DFT results

Task: estimate the transition-state theory on r2SCAN+rVV10 result for MoO2Cl2 adsorbed on a full inhibitor layer of butanoic acid (bound by nPrCOOH + OH* → C4H7O2* + H2O; 3.4 per nm²), less one molecule per cell, on a-SiO2 slab with 4.1 surface OH per nm² (surface cell area 1.45 nm², p = 10 Pa) (remark: not checked against measurements; one patch of a glass that a learned potential made; the slab has a lower form; with estimated vibrations).
Answer: log10 of the equilibrium fractional coverage of the molecular (non-dissociated) precursor state at 400 °C, ignoring its reactions -8.2